transition-state theory on r²SCAN+rVV10 predicts that the reaction O-SiH2(NHtBu)* + NH2 → O-SiH(NHtBu)* + NH3 (hydrogen abstraction by a radical; following O-H* + SiH2(NHtBu)2 → O-SiH2(NHtBu)* + tBuNH2; the grafted Si is bonded to one O of the surface) on (101) face of α-cristobalite (SiO2) bearing 4.9 single silanols (≡Si–OH) per square nanometre (simulation cell of area 1.63 nm²) (remark: not checked against measurements; depends by tenths of an eV on whether the radical is hydrogen-bonded; depends on whether the radical takes a hydrogen bond) has a base-10 logarithm of the forward reaction rate constant (s⁻¹) from the adsorbed complex at 300 °C of 10.0 and a base-10 logarithm of the forward reaction rate constant (s⁻¹) from the adsorbed complex at 400 °C of 10.5.
transition-state theory on rev-vdW-DF2//r²SCAN+rVV10 predicts that the etch step (*N)2(*NH)SiH + HF(g) + H2O(g) → (*N)2SiHF···*NH2 + H2O(g) (HF adding across the Si-N back bond (to *NH), with H2O as the proton's relay) on (0001)-oriented β-Si3N4 covered by NH2 and NH species at respective areal densities of 6.0 and 6.0 per nm² (in-plane cell area of 1.50 nm²) (remark: r2SCAN+rVV10 missed its lab check on barriers; the products lie above the transition state) has a log10 k (k in s⁻¹, reaction from the adsorbed state, 25 °C) of -3.8, a log10 k (k in s⁻¹, reaction from the adsorbed state, 250 °C) of 3.1 and a log10 k (k in s⁻¹, reaction from the adsorbed state, 600 °C) of 6.8.
transition-state theory on rev-vdW-DF2//r²SCAN+rVV10 gives the reaction Ga(CH3)3(g) + H* → Ga(CH3)2* + CH4(g) (exchange with a surface group; the molecule's C atom bonds to the surface group's H atom, and the rest of the molecule stays on the surface) at a surface N adatom on H-covered GaN(0001)-(2×2) surface with N adatoms (surface supercell of 1.05 nm²) (remark: not checked against measurements; a lower path may exist) a log10 of the surface reaction rate constant in s⁻¹, starting from the adsorbed state, at 700 °C of 8.4 and a log10 of the surface reaction rate constant in s⁻¹, starting from the adsorbed state, at 900 °C of 9.2.
transition-state theory on RPBE//r²SCAN+rVV10 gives the reaction I* + H* → HI(g) (recombinative desorption) at the two atoms of one dimer (Ge-I and Ge-H) on Si(001) 2x1 (rest of the surface covered with Cl) (simulation cell of area 2.36 nm²) (remark: r2SCAN+rVV10 missed its lab check on barriers; the products lie above the transition state) a log₁₀[k(400 °C)/s⁻¹] for the barrier-crossing step of 2.8, a log₁₀[k(600 °C)/s⁻¹] for the barrier-crossing step of 5.2, a log₁₀[k(800 °C)/s⁻¹] for the barrier-crossing step of 6.8 and a log₁₀[k(1000 °C)/s⁻¹] for the barrier-crossing step of 7.8.
transition-state theory on rev-vdW-DF2//r²SCAN+rVV10 predicts that the reaction C2H5* + H* → C2H6(g) (recombinative desorption) at two bonded surface atoms (Al-C2H5 and As-H) on otherwise bare AlAs(110) (surface supercell of 1.36 nm²) (remark: r2SCAN+rVV10 missed its lab check on barriers; a higher saddle may lie on the way) has a lg(k/s⁻¹) at 400 °C of 4.2, a lg(k/s⁻¹) at 550 °C of 5.8 and a lg(k/s⁻¹) at 700 °C of 6.9.
transition-state theory on rev-vdW-DF2//r²SCAN+rVV10 gives the reaction Ge-H* + ZnEt2 → Ge-Et* + ZnHEt (ligand's swap with surface hydrogen) on H-terminated Ge(100)-(2×1) with one H per dimer atom (surface supercell of 1.28 nm²) (remark: not checked against measurements) a log10 of the surface reaction rate constant in s⁻¹, starting from the adsorbed state, at 100 °C of -5.2, a log10 of the surface reaction rate constant in s⁻¹, starting from the adsorbed state, at 200 °C of -1.6, a log10 of the surface reaction rate constant in s⁻¹, starting from the adsorbed state, at 300 °C of 0.8 and a log10 of the surface reaction rate constant in s⁻¹, starting from the adsorbed state, at 400 °C of 2.5.
transition-state theory on rev-vdW-DF2//r²SCAN+rVV10 gives the reaction Si(SiH3)4(g) → Si(SiH3)3* + SiH3* (dissociative adsorption) at neighbouring atoms of two dimers in one row (bare Si and bare Si) on hydrogen-passivated (2×1) reconstruction of the silicon (001) surface, outside the reaction site (surface supercell of 2.36 nm²) (remark: r2SCAN+rVV10 missed its lab check on barriers; a lower path may exist) a log10 of the surface reaction rate constant in s⁻¹, starting from the adsorbed state, at 400 °C of 9.2, a log10 of the surface reaction rate constant in s⁻¹, starting from the adsorbed state, at 600 °C of 10.0, a log10 of the surface reaction rate constant in s⁻¹, starting from the adsorbed state, at 800 °C of 10.5 and a log10 of the surface reaction rate constant in s⁻¹, starting from the adsorbed state, at 1000 °C of 10.8.
transition-state theory on HSE06-D3(BJ)//r²SCAN+rVV10 gives the reaction O-H* + O-ZrCl3* → (O)2ZrCl2* + HCl (later ligand exchange; following O-H* + ZrCl4 → O-ZrCl3* + HCl; the grafted Zr is bonded to two O and one OH of the surface) on hydroxylated monoclinic HfO2(-111), with 2.3 terminal OH and 2.3 bridging OH per nm² (1.31 nm² cell) (remark: r2SCAN+rVV10 missed its lab check on barriers; a lower path may exist; the products lie above the transition state) a log₁₀[k(100 °C)/s⁻¹] for the barrier-crossing step of -8.0, a log₁₀[k(200 °C)/s⁻¹] for the barrier-crossing step of -3.5, a log₁₀[k(300 °C)/s⁻¹] for the barrier-crossing step of -0.5 and a log₁₀[k(400 °C)/s⁻¹] for the barrier-crossing step of 1.6.
transition-state theory on ωB97M-V//r²SCAN+rVV10 gives the reaction AsH2C(CH3)3(g) + Cl* → AsHC(CH3)3* + HCl(g) (exchange with a surface group; the molecule's H atom bonds to the surface group's Cl atom, and the rest of the molecule stays on the surface) at a surface Ga atom at the trench's edge on otherwise clean (001) surface of GaAs in the β2(2×4) structure (As-H at a neighbouring site, 2.55 nm² periodic surface cell) (remark: not checked against measurements; a higher saddle may lie on the way; a lower path may exist; the barrier may be largely the molecule's release from another site) a log10 of the surface reaction rate constant in s⁻¹, starting from the adsorbed state, at 400 °C of -5.1, a log10 of the surface reaction rate constant in s⁻¹, starting from the adsorbed state, at 550 °C of -1.8 and a log10 of the surface reaction rate constant in s⁻¹, starting from the adsorbed state, at 700 °C of 0.5.
transition-state theory on r²SCAN+rVV10 predicts that the reaction Me* + H* → CH4 (ligand's removal by adsorbed hydrogen; following CH4 → Me* + H*) on clean W(110) (surface supercell of 1.13 nm²) (remark: not checked against measurements) has a log10 k_int (k_int in s⁻¹, from an intermediate) at 100 °C of -10.4, a log10 k_int (k_int in s⁻¹, from an intermediate) at 200 °C of -5.1, a log10 k_int (k_int in s⁻¹, from an intermediate) at 300 °C of -1.6 and a log10 k_int (k_int in s⁻¹, from an intermediate) at 400 °C of 0.8.
transition-state theory on r²SCAN+rVV10 predicts that the reaction CCTBA → CO* + C11H10Co2O5* (dissociative adsorption) on clean Pt(111) (surface supercell of 1.07 nm²) (remark: this method missed its lab check on barriers; its electronic state is in doubt) has a log10 of the surface reaction rate constant in s⁻¹, starting from the adsorbed state, at 100 °C of 9.8, a log10 of the surface reaction rate constant in s⁻¹, starting from the adsorbed state, at 200 °C of 10.5, a log10 of the surface reaction rate constant in s⁻¹, starting from the adsorbed state, at 300 °C of 11.0 and a log10 of the surface reaction rate constant in s⁻¹, starting from the adsorbed state, at 400 °C of 11.3.